At the DFT-PBEsol level, Zr2TiMo3N6 (P312) shows a mean density of states in a window of roughly ±0.4 eV centred on E_F of 0.338 states/eV per atom.

At the r²SCAN+D3(BJ) level, rhombohedral Hf1 Se6 Ta1 Zr1 (R3) shows a mean density of states in a window of roughly ±0.4 eV centred on E_F of 0.384 states/eV per atom and an alloy formation enthalpy from the R3̄ parent compounds Zr₂TaSe₆ and Hf₂TaSe₆ of -0.164 meV atom⁻¹.

According to DFT (LDA), a sheet of In3 Se4 has a mean density of states in a window of roughly ±0.4 eV centred on E_F of 0.172 states/eV per atom.

According to SOGGA11, PdPS (P213) has a mean density of states in a window of roughly ±0.4 eV centred on E_F of 0.447 states/eV per atom.

At the DFT-r2SCAN level, the La_U defect in tetragonal B2 C1 Rh2 U1 (I4/mmm) (with 11.1% lanthanum) shows a mean density of states in a window of roughly ±0.4 eV centred on E_F of 0.472 states/eV per atom, a degree of spin polarisation around E_F of 57.06 %, a net magnetic moment of the simulation cell (spin only) of 17.1 μ_B and a largest single-site spin moment (m_max) of 2.072 μ_B.

At the DFT-r2SCAN level, HfNbZr2Ti4As4 (Amm2) shows a mean density of states in a window of roughly ±0.4 eV centred on E_F of 0.575 states/eV per atom, a G_Hill of 68.41 GPa, a VRH-averaged elastic modulus E of 178.5 GPa, an alloy formation enthalpy from the Cmcm parent compounds HfZrTi₂As₂ and NbZrTi₂As₂ of -2.913 meV atom⁻¹, a Hill-averaged Poisson ratio of 0.305 and a longitudinal sound velocity v_l (polycrystalline) of 5.661 km s⁻¹.

According to optB86b-vdW, the Zr_Hf defect in rhombohedral Cr3 Hf2 W1 (R3̄m) (with 25% zirconium) has a mean density of states in a window of roughly ±0.4 eV centred on E_F of 0.716 states/eV per atom.

At the DFT-PBEsol level, the Al_Ge defect in cubic Co1 Ge1 Mn2 (F4̄3m) (1-in-8 replacement) (remark: doubtful) shows a mean density of states in a window of roughly ±0.4 eV centred on E_F of 0.782 states/eV per atom and a degree of spin polarisation around E_F of 60.58 %.

According to DFT-r2SCAN, a neutral Nb vacancy in Nb2FeB2 (P4/mbm) (30-atom cell) has a mean density of states in a window of roughly ±0.4 eV centred on E_F of 0.447 states/eV per atom, a degree of spin polarisation around E_F of 9.94 %, a net magnetic moment of the simulation cell (spin only) of 11.73 μ_B and a largest single-site spin moment (m_max) of 2.288 μ_B.

At the DFT-r2SCAN level, the Va_Co⁰ defect (site 2 of 5) in monoclinic B4 Co5 Fe1 Mn2 (Cm) (cell size N_atoms = 36) shows a mean density of states in a window of roughly ±0.4 eV centred on E_F of 0.489 states/eV per atom, a degree of spin polarisation around E_F of -26.70 %, a net magnetic moment of the simulation cell (spin only) of 43.52 μ_B and a largest single-site spin moment (m_max) of 3.033 μ_B.

At the rVV10 level, MgTaRuCo (F-43m) shows a mean density of states in a window of roughly ±0.4 eV centred on E_F of 0.302 states/eV per atom.

At the MS-PBEl level, cubic Mn4 Mo1 Ti1 (F4̄3m) shows a mean density of states in a window of roughly ±0.4 eV centred on E_F of 1.304 states/eV per atom.

According to HISS, the Ga_Sc defect in AlB2-type ScB₂ (with 12.5% gallium) has a mean density of states in a window of roughly ±0.4 eV centred on E_F of 0.213 states/eV per atom.

At the r²SCAN+SOC level, a neutral Zr vacancy (site 2 of 3) in Zr7TiN8 (P4/mmm) (32-atom cell) shows a mean density of states in a window of roughly ±0.4 eV centred on E_F of 0.339 states/eV per atom.

According to DFT-PBEsol, the Va_C⁰ defect (site 2 of 2) in monoclinic C3 Hf5 Si2 (C2/m) (cell size N_atoms = 30) has a mean density of states in a window of roughly ±0.4 eV centred on E_F of 0.374 states/eV per atom.

According to r²SCAN+rVV10, Cl substituting for Br (next to 3 Mn) in MnFeBr4 (R-3m) (1 in 16) (remark: doubtful: the cells may be in different spin or electronic states, so their differences needn't come from the stated change) has a mean density of states in a window of roughly ±0.4 eV centred on E_F of 0.247 states/eV per atom.

At the TM level, L12 TiRh₃ shows a mean density of states in a window of roughly ±0.4 eV centred on E_F of 0.878 states/eV per atom.

At the PBEsol+SOC level, tetragonal Mg1 Sc2 Sn2 (P4/mbm) shows a mean density of states in a window of roughly ±0.4 eV centred on E_F of 0.528 states/eV per atom.

According to rMS-RPBEl, Al substituting for In (12-fold site) in HfCoIn5 (P4/mmm) (1 in 20) has a mean density of states in a window of roughly ±0.4 eV centred on E_F of 0.473 states/eV per atom.

According to DFT-r2SCAN, tetragonal Au1 Nb1 Ti1 (P4/nmm) has a mean density of states in a window of roughly ±0.4 eV centred on E_F of 0.861 states/eV per atom.

At the DFT (LDA) level, the P_S defect in orthorhombic Nb1 S1 Se3 W1 (Pmn2₁) (1-in-4 replacement) shows a mean density of states in a window of roughly ±0.4 eV centred on E_F of 0.485 states/eV per atom.

At the DFT-PBEsol level, the Hg_Al defect (13-fold site) in cubic Al16 Ir7 Ti6 (Fm3̄m) (1-in-16 replacement) shows a mean density of states in a window of roughly ±0.4 eV centred on E_F of 0.576 states/eV per atom.

According to r²SCAN+SOC, a neutral Cu vacancy (site 1 of 4) in HfCu8In3 (P3m1) (36-atom cell) has a mean density of states in a window of roughly ±0.4 eV centred on E_F of 0.322 states/eV per atom.

At the OFR2 level, tetragonal Ga2 Mn1 Pd3 (P4/mmm) shows a mean density of states in a window of roughly ±0.4 eV centred on E_F of 0.443 states/eV per atom, a degree of spin polarisation around E_F of -13.83 % and a largest single-site spin moment (m_max) of 4.026 μ_B.

At the DFT-PBEsol level, Ca2PtPd3Ga4 (P-4m2) shows a mean density of states in a window of roughly ±0.4 eV centred on E_F of 0.463 states/eV per atom.

According to DFT-PBEsol, triclinic Ba1 O8 Ru2 (P1̄) (remark: doubtful: it relaxed to a cell whose proportions differ from the given one's by over 8%) has a mean density of states in a window of roughly ±0.4 eV centred on E_F of 0.623 states/eV per atom, a degree of spin polarisation around E_F of 39.87 % and a largest single-site spin moment (m_max) of 0.409 μ_B.

According to DFT-PBEsol, Mn substituting for Ni (site 4 of 4) in MoNi9Al2 (P4/mmm) (5.56% Mn) has a mean density of states in a window of roughly ±0.4 eV centred on E_F of 0.752 states/eV per atom, a degree of spin polarisation around E_F of -13.29 %, a net magnetic moment of the simulation cell (spin only) of 2.163 μ_B and a largest single-site spin moment (m_max) of 1.765 μ_B.

According to DFT-HSE06, Sn substituting for Ga (site 2 of 2) in Sr5Ga2Bi (I4/mcm) (25% Sn) has a mean density of states in a window of roughly ±0.4 eV centred on E_F of 0.577 states/eV per atom.

According to DFT-PBEsol, Br substituting for S (next to 2 Sn and 1 Zr) in ZrSn3S4Se4 (C2/m) (1 in 8) has a mean density of states in a window of roughly ±0.4 eV centred on E_F of 0.208 states/eV per atom.

According to DFT-r2SCAN, the Sn_Si defect in cubic Mg1 Rh1 Ru1 Si1 (F4̄3m) (1-in-8 replacement) has a mean density of states in a window of roughly ±0.4 eV centred on E_F of 0.338 states/eV per atom.

According to DFT-r2SCAN, a neutral Co-on-Rh antisite in RhCo2Ni9 (P4/mmm) (48-atom cell) has a mean density of states in a window of roughly ±0.4 eV centred on E_F of 1.069 states/eV per atom, a degree of spin polarisation around E_F of -72.03 %, a net magnetic moment of the simulation cell (spin only) of 48.05 μ_B and a largest single-site spin moment (m_max) of 2.070 μ_B.

According to MN15-L, orthorhombic Al2 Ga1 Ir2 Pd1 Ta3 (Amm2) has a mean density of states in a window of roughly ±0.4 eV centred on E_F of 0.466 states/eV per atom.